compound  case  theory  remark  magnitude of the ⁷¹Ga quadrupole coupling constant C_Q, averaged over 7 sites where the metal is Ga [MHz]  minimum absolute ⁷¹Ga quadrupolar coupling constant C_Q among 7 sites where that atom is Ga [MHz]  magnitude of the strongest ⁷¹Ga NMR quadrupolar coupling C_Q among 7 such Ga sites [MHz]  standard deviation (1σ) of the magnitude of the ⁷¹Ga quadrupolar coupling constant C_Q over 7 sites where that atom is Ga [MHz]
InGaZnO₄ (amorphous, low density, 5.24 g/cm³)  metal atom (of those within 4 Å) whose 1s level changes most at an O vacancy (charge +2)  DFT-r2SCAN  such values missed their lab check; a learned potential made the glass; some sites include a lasting rearrangement of the glass  32.4  6.5  61.9  21.3